DFT results

- CSi$_7$ (space group I-42m): PBE reciprocal of the direction-averaged inverse hole effective mass 0.289 m0, G$_{Hill}$ 75.82 GPa, Hill-averaged Young's modulus 184.3 GPa, elastic stiffness c11 183.2 GPa, elastic stiffness c12 69.85 GPa